Calculated properties

AlSc$_2$Cu$_3$SiSe$_8$ [No. 81] was studied in DFT (PBEsol), where its energy of mixing from Cu3Sc3SiSe8 and Cu3Al3SiSe8 in the P-4 structure equals 3.343 meV/atom.